crystal  space group  case  method  remark  magnetic moment per atom [Bohr magnetons per atom]
WTi2O6  P-31m  (10-10) surface, 8.6 Å film  PBEsol  -  0.18
(010) SrNi2ZnF8 surface  Cmmm  10.5 Å film  r²SCAN  -  0.33
PuOCl  P4/nmm  -  PBEsol+U+SOC  -  1.53
MnSnSe4  C2/m  2D sheet, 1 layer  rVV10  -  0.46
(100) CaFeNiAs2 surface  I-4m2  4.0 Å film  WC  not the ground state  0.46
(100) RhNi3 surface  I4/mmm  5.3 Å film  r²SCAN  -  0.89
(101) Ti5MnRh4 surface  P4/mmm  11.6 Å film  PBEsol  -  0.04
Mg5MnPt6  Immm  (001) surface, 12.4 Å film  r²SCAN  -  0.41
(11-20) BaVF6 surface  R-3m  3.7 Å film  PBEsol  -  0.12
Mn3Fe4  C2/m  (110) surface, 11.4 Å film  HSE06  -  2.99
Cs2AgFeCl6  Fm-3m  -  AM05  not the ground state; doubtful: the smearing may have much effect on the result  0.49
(100) FeCo5Ni2 surface  I4/mmm  3.5 Å film  WC  -  1.70
(110) Ta3Mo2Fe surface  P4/mmm  6.7 Å film  PBEsol  -  0.07
PdNiCu2  R-3m  (11-20) surface, 6.5 Å film  r²SCAN  -  0.19
ScCu4P2  -  thin film exposing the (11-20) face, about 8 Å thick (on the ordered crystal's own axes), with Co for the outermost Cu  HSE06  -  0.50
CsReCl6  R-3  -  LDA  -  0.25